Calculated properties

| compound | symmetry | theory | remark | energy of mixing from Nb and Ti in the Im-3m structure [meV/atom] |
|---|---|---|---|---|
| D03 NbTi<sub>3</sub> | - | DFT (PBEsol) | doubtful: it includes the strain energy of another functional's geometry | -3.574 |
| NbTi | Pm-3m | DFT (PBEsol) | doubtful: it includes the strain energy of another functional's geometry | 20.36 |